First-principles data

## trigonal ZnGe2SiO5 [P3m1]
DFT-PBE results
density of states within about 0.2 eV of the Fermi level: 0.113 states/eV per atom

## hexagonal MoZrN2 [P-6m2]
DFT-PBE results
density of states within about 0.2 eV of the Fermi level: 0.522 states/eV per atom
mean Fermi velocity: 2.465 10⁵ m/s

## MoZrSe2Te2, 2D sheet, on the lattice of ZrVSe2Te2
DFT-PBEsol results
density of states within about 0.2 eV of the Fermi level: 0.660 states/eV per atom

## tetragonal Sn2Ge2TeO [P4mm]
DFT-PBEsol results
density of states within about 0.2 eV of the Fermi level: 0.554 states/eV per atom

## orthorhombic Sn2Cu3Ni3 [Pmm2]
TPSS results
density of states within about 0.2 eV of the Fermi level: 0.534 states/eV per atom

## trigonal MoCrN2 [P-3m1], at 8 GPa
optB86b-vdW results
remark: doubtful
density of states within about 0.2 eV of the Fermi level: 0.661 states/eV per atom
mean Fermi velocity: 4.458 10⁵ m/s

## hexagonal PbPt
DFT-PBE results
density of states within about 0.2 eV of the Fermi level: 0.523 states/eV per atom
mean Fermi velocity: 7.458 10⁵ m/s

## tetragonal La3Si2 [P4/mbm], at 1 GPa
optB86b-vdW results
density of states within about 0.2 eV of the Fermi level: 1.096 states/eV per atom

## tetragonal AlMnY [P4/nmm]
DFT (LDA) results
density of states within about 0.2 eV of the Fermi level: 0.881 states/eV per atom
spin polarisation near the Fermi level: -24.70 %
largest spin moment on one atom: 2.721 μB

## cubic Laves phase Ir2Y
DFT-PBE results
density of states within about 0.2 eV of the Fermi level: 0.596 states/eV per atom

## tetragonal AgNaO [P4/mmm]
DFT (LDA) results
remark: doubtful
density of states within about 0.2 eV of the Fermi level: 0.098 states/eV per atom

## monoclinic CoMo2S4 [C2/m], -0.75% biaxial strain in the (010) plane
GFN1-xTB (tight binding) results
density of states within about 0.2 eV of the Fermi level: 0.743 states/eV per atom
energy relative to the unstrained cell: 1.210 meV/atom
mean in-plane stress, positive in tension: -1.593 GPa